Q: What does r2SCAN ΔSCF on r2SCAN+rVV10 geometries give for a surface Zr atom (bonded to 5 O, and to F of the adsorbate; 1.0 Å below the adsorbate-free surface's top heavy atom) beside reacted NF3 (split into NO (with O from the slab, with no bond to the surface) and 3 × F (on Zr)) on bare (1̄11) surface of monoclinic ZrO₂ (coverage 0.75 × 10¹⁴ cm⁻²) (remark: its lab check passed, but had no case like this; other products may be lower; less sure for a transition metal in a compound)?
A: The Zr 3d5/2 chemical shift referenced to the substrate's own Zr 3d5/2 line is 0.38 eV, the initial-state contribution to the Zr 3d5/2 core-level shift relative to the substrate peak is 0.24 eV and the Zr 3d5/2 XPS shift due to final-state effects, measured from the substrate's own peak is 0.14 eV.